First-principles data

With r2SCAN+rVV10, we obtain for initially clean bixbyite In2O3(111) after adsorption of 1.7 HF/nm² (1.78 nm² cell) (remark: from a provisional projection) an initial-state average ICOHP of the back bonds to In left unbroken, for surface O that gains 1 added H neighbours of -4.13 eV and an ICOHP_avg,after of retained O–In back bonds for surface O coordinated by 1 added H of -2.49 eV.

With r2SCAN+rVV10, we obtain for initially bare InP(110), after adsorbing 8.2 HBr per nm² (1.47 nm² cell) (remark: a rebuilt layer, which a real surface needn't reach; from a provisional projection) an initial-state average ICOHP of the back bonds to In left unbroken, for surface P that gains 1 added H neighbours of -4.49 eV and an ICOHP_avg,after of retained P–In back bonds for surface P coordinated by 1 added H of -4.50 eV.